Calculated properties

Calculations on Hf5TaAg2 in P-4m2 (-2.4% axial strain in the [001] direction) with r2SCAN+SOC yield a calculated E_gap of 0.0 eV.